DFT results

Formula & Symmetry & Case & Method & Remark & Result \\
\hline
rhombohedral HfNb3O6 (11-20) & R-3, rhombohedral & outermost layer O, subsurface O (out of NbO2), NbO (out of NbO2) and NbO & r²SCAN & - & direction-averaged surface stress (tensile positive) -0.5 N/m \\
triclinic Pb5Ti5O14 & P1, triclinic & V_Pb defect, 1a site, fractional coordinates 0.8, 0.22, 0.41, growth limit where the defect forms most readily & r²SCAN with HSE06 band edges & further charges may be stable; Its formation energy is below zero at every Fermi level, so either the crystal takes up this defect in bulk, or a competing phase that would limit it isn't listed & ΔEf(q = +2) with the Fermi energy at the VBM -1.17 eV; ΔEf(q = 0) with the Fermi energy at the VBM -0.18 eV; ΔEf(q = -2) with the Fermi energy at the VBM 1.25 eV \\